Computed values

Q: What does AM05 give for the (100) surface of Ti2PdNi2 (space group P4/mbm) (13.5 Å film)?
A: The WF is 3.4 eV.

Q: What does DFT (PBEsol) give for an Ag-for-Hg substitution (site 1 of 2) in As₄GeHg₂Si (space group I4̄) (1 in 8)?
A: The substitution energy is 0.5 eV.

Task: estimate the r2SCAN meta-GGA result for FeGaV (space group I4mm).
Answer: lattice parameter a 2.848 Å, c lattice constant 9.058 Å, crystallographic density Dx 7.979 g/cm³, ⟨dNN⟩ 2.441 Å and closest atom–atom distance 2.401 Å

Q: What does r²SCAN+SOC give for a Si-for-Al substitution (site 1 of 2) in Al₂NbTi (space group I4̄m2) (1 in 18)?
A: The D(E) averaged from about 0.4 eV below to about 0.4 eV above EF is 0.613 states/eV per atom.

Task: estimate the DFT (PBEsol) result for a neutral Sn antisite on the Ti site (next to 1 Sn and 11 Ti) in SnTi₈ (space group I4/mmm) (27-atom cell, Ti-rich).
Answer: defect formation enthalpy ΔHf 0.3 eV

Task: estimate the r2SCAN meta-GGA result for Ge₂Mn₃ (space group R3̄m) (remark: doubtful).
Answer: min. optical phonon freq. at Γ (imag. as negative) 91.69 1/cm

Q: What does HSE06 hybrid DFT give for CdMg₄Te₅ (space group R3m)?
A: The computed width of the largest electronic gap close to EF is 2.534 eV and the computed energy gap between occupied and unoccupied states is 2.534 eV.

Q: What does HSE06 hybrid DFT give for a neutral vacant Pt site (site 2 of 3) in Ge₄IrPt₃ (space group Pm) (32-atom cell)?
A: The D(E) averaged from about 0.4 eV below to about 0.4 eV above EF is 0.208 states/eV per atom.

Q: What does DFT-LDA give for a (110) thin film of Al₅CoCuPt (about 8 Å thick, with In for the outermost Al)?
A: The D(E) averaged from about 0.2 eV below to about 0.2 eV above EF is 0.454 states/eV per atom.

Task: estimate the AK13 result for Cd₄S₅Zn (space group I4̄).
Answer: energy at which optical absorption first reaches 10 per micrometre 3.907 eV, reflectance at 589 nm 14.70 %, n at 589 nm 2.243, k (589 nm) 0.000, n at 193 nm 2.296 and k (193 nm) 1.156

Task: estimate the HSE06 hybrid DFT result for a neutral Se interstitial in Cl₆Cs₂Se (space group Fm3̄m) (36-atom cell) (remark: doubtful).
Answer: total magnetic moment per cell 0.254 μB and maximum atom-resolved spin moment 0.052 μB

Q: What does r2SCAN meta-GGA give for Al₃As₅B₂ (112̄0) (space group R3m) (3.7 Å film)?
A: The electron affinity χ is 4.2 eV.